Q: What does optB88-vdW//r2SCAN+rVV10 give for the reaction O-H* + Mo(C6H6)2 → O-Mo(C6H6)(C6H6·H)* at a full inhibitor layer of (dimethylamino)trimethylsilane (bound by SiMe3(NMe2) + H* → SiC3H9* + C2H7N; 2.8 per nm²), less one molecule per cell, on a-SiO2 (4.1 OH/nm²) (1.45 nm² supercell) (remark: not checked against measurements; a structure isn't fully relaxed; one patch of a glass that a learned potential made; the slab has a lower form)?
A: The transition-state energy (relative to the separated reactants) is 1.17 eV, the shift of the transition-state energy by the inhibitor (inhibited less uninhibited surface, each at its best site) is 1.58 eV and the reaction energy (from the separated reactants to the adsorbed products) is -0.26 eV.